Simulation summary

- Sn2Pt2S3Se5 [P3m1], neutral V(Sn) defect (site 2 of 2), 48-atom cell, μi = μi(pure element): vdW-DF-cx (remark: doubtful: it includes the strain energy of another functional's geometry) energy of formation 4.0 eV
- HfSiC2 [Pmc2_1], neutral V(Si) defect, 32 atoms/cell: HSE06 average outward displacement of the defect's nearest neighbors 0.010 Å, max. displacement of host atoms 1.165 Å